Simulation summary

GaN(101̄0) fully covered with Ga–NH₂ and N–H groups (one adsorbate per top-layer Ga or N), gain peak (mostly the scissor of NH2 bonded to Ga) in the infrared difference spectrum (after less before, reacting groups only, field normal to the surface, 20 cm-1 line width) of the step N-H* + HfCl4 → N-HfCl3* + HCl, 1.0 nm² supercell
functional: r2SCAN+rVV10
remark: the product may have lower forms
harmonic wavenumber: 1599 cm-1

clean Rh(111) surface, band of the bend of SiH bonded to three Rh (2 modes per cell) at the reacting site before the step SiH3* → SiH2* + H* (earlier: SiH4 dissociates at its bond to H), 1.0 nm² supercell
functional: DFT-PBEsol
remark: such values missed their lab check in r2SCAN+rVV10; two H had left the Si atom beforehand, which the equation doesn't show
harmonic wavenumber (intensity-weighted mean): 494 cm-1

low-cristobalite SiO₂(101) (single-silanol coverage: 4.9 nm⁻²), gain peak (mostly the antisymmetric deformation of CH3 bonded to N) in the infrared difference spectrum (after less before, reacting groups only, field normal to the surface, 20 cm-1 line width) of the step Zr-O-H* + Hf(NMe2)4 → Zr-O-Hf(NMe2)3* + HNMe2 (earlier: ZrCl4 binds at O-H and loses Cl as HCl, then H2O replaces the grafted group's Cl with OH, releasing HCl (three times)), 1.6 nm² supercell
functional: r2SCAN+rVV10
remark: such values missed their lab check in r2SCAN+rVV10; the product may have lower forms
harmonic wavenumber: 1475 cm-1

Si(001)-2×1 with adsorbed H on all spectator sites, band of the wag of BH2 bonded to Ge and Si (mixed with the bend of SiH bonded to B and two Si; one mode per cell) at the reacting site after the step BH3(g) → BH2* + H* (at the two atoms of one dimer (bare Si and bare Ge)), 2.4 nm² supercell
functional: rev-vdW-DF2
remark: other bonds also changed, which the equation doesn't show; the product may have lower forms
harmonic wavenumber: 742 cm-1

(2×2)-O/Ir(111), 0.25 ML in fcc hollow sites, band of the C-H stretch of CH bonded to two C and Ir (the higher in wavenumber of 2 such; 4 modes per cell) at the reacting site after the step RuCp2 → Ru(C5H5)* + C5H5*, 1.0 nm² supercell
functional: DFT-PBEsol
remark: such values missed their lab check in r2SCAN+rVV10; the product may have lower forms
harmonic wavenumber (intensity-weighted mean): 3104 cm-1

2H-MoS₂, C_S-F_S complex, 2H polytype, at the measured lattice, charge -1, Cs symmetry, local vibrational mode: the 3rd highest of 4
functional: DFT (r2SCAN)
harmonic wavenumber: 628 cm-1
harmonic wavenumber (¹³C in place of ¹²C at the defect's C): 607 cm-1

aminated monoclinic HfO₂(001) with 3.8 bridging NH₂ and 3.8 bridging OH per nm², band of the O-H stretch of hydrogen-bonded OH bonded to two Hf (the lower in wavenumber of 2 such; one mode per cell) at the reacting site after the step N-H* + MoO2Cl2 → N-MoO2Cl* + HCl, 1.1 nm² supercell
functional: DFT-PBEsol
remark: such values missed their lab check in r2SCAN+rVV10; the product may have lower forms
harmonic wavenumber: 2502 cm-1

magnesium oxide (MgO), B_Mg-F_O complex, charge +2, Cs symmetry, local vibrational mode: the 3rd highest of 4, mostly of atoms other than the defect's B and F
functional: HSE06 at r2SCAN's lattice
remark: its lab check passed, but had no case like this
harmonic wavenumber: 883 cm-1

zinc oxide (ZnO), F_O-Na_Zn complex, charge 0, Cs symmetry, local vibrational mode: the highest of 2, shared by the defect's F and Na, in a phonon gap
functional: PBEsol at r2SCAN's lattice
remark: its lab check passed, but had no case like this
harmonic wavenumber: 307 cm-1

β-Si3N4(0001) with 6.0 NH2 and 6.0 NH per nm², gain peak (mostly the symmetric N-H stretch of hydrogen-bonded NH2 bonded to Si) in the infrared difference spectrum (after less before, reacting groups only, field normal to the surface, 20 cm-1 line width) of the step Ru(chd)(CO)3 → Ru(chd)(CO)2* + CO (chd = 1,3-cyclohexadiene), 1.5 nm² cell
functional: r2SCAN+rVV10
remark: such values missed their lab check in r2SCAN+rVV10; the product may have lower forms
harmonic wavenumber: 3537 cm-1

Ge, N_Ge-V_Ge complex, at the measured lattice, charge -3, C3v symmetry, local vibrational mode: the only one, 2-fold degenerate
functional: DFT (r2SCAN)
remark: a nearby empty level may soften the modes too much
harmonic wavenumber: 543 cm-1
harmonic wavenumber (64-site cell, one k-point): 547 cm-1
harmonic wavenumber (¹⁵N in place of ¹⁴N at the defect's N): 526 cm-1

a-InGaZnO₄ (6.9 OH/nm²), band of the Hf-O stretch of O bonded to Hf and two Zn (mixed with the symmetric Zn-O stretch of O bonded to Hf and two Zn; one mode per cell) at the reacting site after the step O-H* + O-HfCl3* → (O)2HfCl2* + HCl (earlier: HfCl4 binds at O-H and loses Cl as HCl), 1.2 nm² supercell
functional: rev-vdW-DF2
remark: such values missed their lab check in r2SCAN+rVV10; one small patch, and a learned potential made the glass; the product may have lower forms
harmonic wavenumber: 686 cm-1

hydroxylated h-La₂O₃(0001) (10.0 OH nm⁻²), band of the bend of OH bonded to two La and Mo (mixed with the Mo-O stretch of O bonded to La and Mo; the higher in wavenumber of 2 such; one mode per cell) at the reacting site after the step O-H* + MoO2Cl2 → O-MoO2Cl* + HCl, 1.2 nm² supercell
functional: rev-vdW-DF2
remark: such values missed their lab check in r2SCAN+rVV10; one of several forms of this termination; the product may have lower forms
harmonic wavenumber: 847 cm-1

zinc-blende Si₀.₅Ge₀.₅, B_Ge-V_Si complex, an ordered alloy, charge +1, C3v symmetry, local vibrational mode: the 4th highest of 4, 2-fold degenerate, in a phonon gap
functional: DFT (r2SCAN)
remark: its lab check passed, but had no case like this
harmonic wavenumber: 274 cm-1
harmonic wavenumber (¹⁰B in place of ¹¹B at the defect's B): 276 cm-1

4H-SiC [P63mc], Mg on Si's site next to P on C's site, 4H polytype, charge +1, nearly C3v symmetry, local vibrational mode: the highest of 3, mostly of atoms other than the defect's Mg, 2-fold degenerate, in a phonon gap
functional: HSE06 at r2SCAN's lattice
remark: its lab check passed, but had no case like this; the ground state's spin is unsure
harmonic wavenumber (96-site cell, one k-point): 734 cm-1

cubic Y2O3 [Ia-3], Si on Y's site next to interstitial O, charge -1, C1 symmetry, local vibrational mode: the 3rd highest of 5 found about its light atoms, mainly a stretch of O-Si
functional: PBEsol at r2SCAN's lattice
remark: its lab check passed, but had no case like this
harmonic wavenumber: 844 cm-1

clean Mo(110) surface, band of the in-plane vibration of H bonded to three Mo (mixed with the up-and-down vibration of H bonded to three Mo; the higher in wavenumber of 2 such; one mode per cell) at the reacting site after the step H2O → OH* + H* (H2O dissociates at a bond to H), 1.1 nm² supercell
functional: r2SCAN+rVV10
remark: such values missed their lab check in r2SCAN+rVV10; the product may have lower forms
harmonic wavenumber: 809 cm-1
harmonic wavenumber with D in place of H: 573 cm-1

hydroxyl-terminated α-Al₂O₃(0001) (15.3 μ-OH/nm²), band of the symmetric Si-Cl stretch of Cl bonded to Si (mixed with the motion of the slab's own bonds; skeletal bend at Al bonded to six O; one mode per cell) at the reacting site after the step O-H* + Si(nPr)Cl3 → O-Si(nPr)Cl2* + HCl, 1.4 nm² supercell
functional: DFT-PBEsol
remark: such values missed their lab check in r2SCAN+rVV10; the product may have lower forms; less sure, as it couples to atoms that were held
harmonic wavenumber: 426 cm-1

one-third dissociated H₂S monolayer on zinc-blende ZnS(110) (one molecule per surface Zn, fragments SH and H), band of the S-H stretch of weakly hydrogen-bonded SH2 bonded to Zn (the higher in wavenumber of 2 such; one mode per cell) at the reacting site before the step S-H* + HfCl4 → S-HfCl3* + HCl, 1.2 nm² supercell
functional: r2SCAN+rVV10
harmonic wavenumber: 2401 cm-1
harmonic wavenumber with D in place of H: 1725 cm-1